Simulation summary

FrRb4I5 (R-3m) was studied in r²SCAN+rVV10, where its Rb–I nearest-neighbor distance equals 3.66 Å and its Fr–I nearest-neighbor distance equals 3.88 Å.
Within r²SCAN, Ti$_{2}$S$_{3}$ (C2/c, #15) is found to have a Ti–S nearest-neighbor distance of 2.38 Å.
BaSr$_{3}$Pd (Pmn2$_{1}$, #31) was studied in r²SCAN+rVV10, where its Sr–Pd nearest-neighbor distance equals 3.00 Å and its Ba–Pd nearest-neighbor distance equals 3.07 Å.
Within r²SCAN, MnAu$_{2}$Zn$_{6}$ (C2/m, #12) is found to have a NN Zn–Zn separation of 2.66 Å, an Au–Zn nearest-neighbor distance of 2.68 Å and a Mn–Au nearest-neighbor distance of 2.73 Å.
La$_{2}$MgPdO$_{6}$ (P2$_{1}$/c, #14) was studied in r²SCAN, where its Pd–O nearest-neighbor distance equals 2.00 Å, its Mg–O nearest-neighbor distance equals 2.05 Å and its La–O nearest-neighbor distance equals 2.41 Å.
Within r²SCAN, La$_{3}$HfPd$_{12}$ (P4/mmm, #123) is found to have a Hf–Pd nearest-neighbor distance of 2.79 Å, a NN Pd–Pd separation of 2.79 Å and a La–Pd nearest-neighbor distance of 2.93 Å.
Within r²SCAN, HfPd$_{7}$As$_{2}$ (I4/mmm, #139) is found to have a Pd–As nearest-neighbor distance of 2.53 Å, a Hf–Pd nearest-neighbor distance of 2.81 Å and a NN Pd–Pd separation of 2.81 Å.
Mg$_{6}$In$_{5}$Ga (C2/m, #12) was studied in r²SCAN, where its Mg–Ga nearest-neighbor distance equals 2.99 Å and its Mg–In nearest-neighbor distance equals 3.02 Å.
Pt$_{2}$AuB$_{2}$ (I4/mmm, #139) was studied in r²SCAN, where its Pt–B nearest-neighbor distance equals 2.12 Å and its Pt–Au nearest-neighbor distance equals 2.86 Å.
MgTi2O4 (P1) was studied in r²SCAN+U, where its Ti–O nearest-neighbor distance equals 1.95 Å and its Mg–O nearest-neighbor distance equals 1.97 Å.
Within r²SCAN, VPd$_{12}$Cu$_{3}$ (P4/mmm, #123) is found to have a Pd–Cu nearest-neighbor distance of 2.71 Å, a NN Pd–Pd separation of 2.71 Å and a V–Pd nearest-neighbor distance of 2.72 Å.
Within r²SCAN+rVV10, AgHgGaBr4 (I-4) is found to have a Ga–Br nearest-neighbor distance of 2.35 Å, an Ag–Br nearest-neighbor distance of 2.83 Å and an Ag–Hg nearest-neighbor distance of 2.83 Å.